Calculated properties

H$_{2}$ adsorption on clean P4_2/mnm SnO$_{2}$(110), molecular adsorption, coverage 0.78 nm⁻² by r2SCAN+rVV10 (remark: at best metastable, as a reacted form is lower in r2SCAN+rVV10) → shortest nonbonded distance from adsorbate H to surface Sn 2.52 Å, largest change in H-H bond length on adsorption 0.014 Å